Computed values

## V2WB6 (space group P6/mmm), (10-10) surface, 9.0 Å film
MACE-MPA-0 (machine-learned potential) results
surface energy γ: 3.1 J/m2

## orthorhombic Pb2CdS3 (space group #63), (001) face, thickness t = 8.7 Å
HSE12 results
calculated VBM–CBM gap: 2.0 eV

## Co2Cu5 (space group C2/m)
r2SCAN meta-GGA results
density of states within about 0.2 eV of the Fermi energy: 0.502 states/eV per atom
DOS spin polarization near EF: -42.43 %
maximum atom-resolved spin moment: 1.889 Bohr magnetons

## TaWN (space group P4/nmm), (100) surface, 6.1 Å film
HSE12s results
density of states within about 0.2 eV of the Fermi energy: 0.558 states/eV per atom

## orthorhombic Re3Fe3AlGa (space group #69)
PET-OMat-S (machine-learned potential) results
B0: 194 GPa

## monoclinic ordered Hf0.125Ti0.875N (space group #12)
r2SCAN meta-GGA results
length of lattice vector a: 6.047 angstrom
unit cell dimension b: 8.549 angstrom
lattice parameter c: 6.058 angstrom

## Ba2TiRuO6 (space group I4/mmm), neutral O interstitial, 30-atom cell
HSE03 results
total spin magnetic moment of the cell: 6 Bohr magnetons
maximum atom-resolved spin moment: 1.245 Bohr magnetons

## Co4Ni2Pt3Cu (space group Cm)
HSE06 hybrid DFT results
remark: doubtful: it includes the strain energy of another functional's geometry
E_form: -0.2 eV atom⁻¹

## rhombohedral Mn2AuN (space group #166), (11-20) face, thickness t = 4.3 Å
r2SCAN meta-GGA results
remark: doubtful
work function: 4.2 eV

## rhombohedral In2Ga2Al3P7 (space group #160), neutral P-site vacancy (VP) (site 4 of 7), cell size N_atoms = 42
DFT-LDA results
calculated gap between the highest occupied and lowest unoccupied levels: 0.000 eV

## tetragonal MgPt4Pd4 (space group #139)
MACE-MPA-0 (machine-learned potential) results
volume: 15 Å^3/atom

## hexagonal Nb4SnC2P (space group #187)
mBEEF results
density of states within about 0.2 eV of the Fermi energy: 0.420 states/eV per atom

## tetragonal W2Cr (space group #139)
DFT-LDA results
density of states within about 0.2 eV of the Fermi energy: 0.593 states/eV per atom
mean magnitude of the group velocity on the Fermi surface: 5.733 10⁵ m/s

## hexagonal SrAuP (space group #187), (11-20) face, thickness t = 8.5 Å
HSE06 hybrid DFT results
remark: doubtful: it includes the strain energy of another functional's geometry
surface energy γ: 0.8 J/m2

## rhombohedral Ba2CaBiO6 (space group #148)
HSE06 hybrid DFT results
density of states within about 0.2 eV of the Fermi energy: 0.776 states/eV per atom

## Ca2Cu4ZnGa3 (space group P-4m2), neutral Cu vacancy (site 3 of 3), 30-atom cell, from the pure elements
PET-OMAD-S (machine-learned potential) results
formation energy: 0.5 eV

## MgV2O4 (space group Imma), Ag substituting for Mg, 1 in 4
r2SCAN meta-GGA results
length of lattice vector a: 5.923 angstrom
unit cell dimension b: 5.972 angstrom
lattice parameter c: 8.480 angstrom
average distance from the dopant site to its 6 nearest neighbors: 2.311 angstrom
change in cell volume per atom: 2.088 %

## hexagonal SrZn2 (space group #191), (10-11) face, thickness t = 14.2 Å
HSE06 hybrid DFT results
calculated VBM–CBM gap: 0.0 eV

## tetragonal TaZn8 (space group #139), (110) face, thickness t = 11.6 Å
r2SCAN+rVV10+SOC results
density of states within about 0.2 eV of the Fermi energy: 0.337 states/eV per atom

## triclinic Cd7Se3Te4 (space group #1), Sb on the Te site (SbTe) (site 2 of 4), 1 in every 8 substituted
PET-OMat-S (machine-learned potential) results
energy of substitution: 1.4 eV

## TaWS3Se, Cl substituting for S (site 1 of 3) in a sheet, 1 in 18
DFT-LDA results
remark: doubtful: it includes the strain energy of another functional's geometry
energy of substitution: -0.4 eV

## monoclinic ordered PbSn2S1.5Se1.5 (space group #10), (110) face, thickness t = 7.2 Å
DFT-LDA results
calculated Eg^dir: 0.573 eV

## Sr2CoTeO6 (space group P21/c), Sb substituting for Co, 1 in 4
PBEsol+DMFT results
largest local d moment surviving at long times in the paramagnet: 2.859 Bohr magnetons
maximum instantaneous local moment of a d shell: 2.889 Bohr magnetons

## monoclinic Au7CdAg2 (space group #12)
DFT (PBEsol) results
E_form: -0.1 eV atom⁻¹

## hexagonal UPtSn (space group #189), (10-10) face, thickness t = 6.3 Å
DFT (PBEsol) results
density of states within about 0.2 eV of the Fermi energy: 2.512 states/eV per atom
DOS spin polarization near EF: 71.93 %
maximum atom-resolved spin moment: 2.360 Bohr magnetons

## orthorhombic Ce2Si7 (space group #65)
r2SCAN meta-GGA results
density of states within about 0.2 eV of the Fermi energy: 0.785 states/eV per atom

## hexagonal Ti2FeAl3 (space group #194), (10-10) face, thickness t = 4.4 Å
DFT (PBEsol) results
work function: 3.9 eV

## Fe2Co3 (space group R-3m), (0001) surface, 12.1 Å film
DFT-LDA results
surface energy γ: 3.2 J/m2

## tetragonal Zr2Pd2AlSb (space group #122)
HISS+SOC results
me*: 0.49 m0

## rhombohedral Al2B2P3Sb (space group #160)
WC results
calculated width of the largest electronic gap close to EF: 0.556 eV
calculated gap between the highest occupied and lowest unoccupied levels: 0.556 eV

## monoclinic Sc5SiSe3S (space group #8)
r2SCAN meta-GGA results
volume: 20 Å^3/atom

## orthorhombic ordered Cd0.875Zn0.125S (space group #38), In on the Cd site (InCd) (site 2 of 5), 1 in every 14 substituted
SOGGA results
remark: doubtful: it includes the strain energy of another functional's geometry
energy of substitution: 0.8 eV